Compound	Symmetry	Method	Result
CsRbLi4P2	Pmm2	DFT-PBEsol	arithmetic mean of the Voigt and Reuss shear moduli 12.78 GPa; isotropic Young's modulus in the Voigt–Reuss–Hill (VRH) scheme 32.12 GPa; highest Gamma-point phonon wavenumber of the calculated cell 468.0 1/cm; polycrystalline Poisson's ratio ν (Hill average) 0.257; aggregate compressional wave velocity VP 3.812 km s⁻¹; isotropic aggregate VS 2.181 km s⁻¹
NaBaHgAs	F-43m	DFT-PBEsol	arithmetic mean of the Voigt and Reuss shear moduli 9.68 GPa; isotropic Young's modulus in the Voigt–Reuss–Hill (VRH) scheme 26.50 GPa; C11 56.79 GPa; C12 22.04 GPa; C44 6.41 GPa
AgAlSO5	C2/c	MACE-MPA-0 (machine-learned potential)	arithmetic mean of the Voigt and Reuss shear moduli 19.62 GPa; isotropic Young's modulus in the Voigt–Reuss–Hill (VRH) scheme 54.15 GPa; polycrystalline Poisson's ratio ν (Hill average) 0.380; aggregate compressional wave velocity VP 4.849 km s⁻¹; isotropic aggregate VS 2.134 km s⁻¹; elastic Debye temperature θD 314.2 K
Sr2LuAsO6	C2/m	DFT-PBEsol	arithmetic mean of the Voigt and Reuss shear moduli 54.43 GPa; isotropic Young's modulus in the Voigt–Reuss–Hill (VRH) scheme 146.6 GPa; polycrystalline Poisson's ratio ν (Hill average) 0.346; aggregate compressional wave velocity VP 5.787 km s⁻¹; isotropic aggregate VS 2.805 km s⁻¹